Calculated properties

- SrCuSCl in P4/nmm, No. 129: OFR2 me* 0.41 m_e